* hydroxyl-covered m-ZrO2(-111) bearing 4.5 bridging OH/nm², ordered monolayer of the silanetriol C10H7F17O3Si (O-H* + R-Si(OH)3 → O-Si(OH)2R* + H2O, R = 1H,1H,2H,2H-perfluorodecyl), grafting density 2.25 molecules/nm², 1 per simulation cell: BEEF-vdW on rev-vdW-DF2 geometries (remark: not checked against measurements; the silanes aren't cross-linked; protons moved, so the layer isn't quite the equation's product; includes a rearrangement of the surface) reaction energy per molecule relative to the uncoated surface and gas-phase molecules (negative = favorable) -1.97 eV
* clean Ag(111), ordered monolayer of the carboxylic acid C13H23F3O2 (R-COOH → RCOO* + ½ H2, R = 12,12,12-trifluorododecyl), grafting density 3.47 molecules/nm², 1 per simulation cell: optB88-vdW on rev-vdW-DF2 geometries (remark: not checked against measurements) reaction energy per molecule relative to the uncoated surface and gas-phase molecules (negative = favorable) -1.74 eV